Computed values

crystal  symmetry  case  functional  vacuum work function [eV]
Tl₂Zr₂N(0001) slab  P3̄m1, No. 164  -  r2SCAN+rVV10  4.4
AgPd₂MgSr(001) slab  Pmmn, No. 59  -  r2SCAN  2.1
Be₆Ni₁₂Ba(134̄1) slab  R3̄m, No. 166  no spin  r2SCAN  4.3
indium monotelluride-II(111) slab  -  -  PBE  4.0
Au₂Th(101̄1) slab  P6/mmm, No. 191  -  PBE  3.6
Li2BaTh3Ge4  R-3m  (0001) surface  r2SCAN  1.5
Sn₂Au₁₀Ba₅Cs₂(0001) slab  R3̄m, No. 166  -  PBE  1.6
GaRh₃La₂(101̄4) slab  R3̄m, No. 166  -  r2SCAN+rVV10  3.1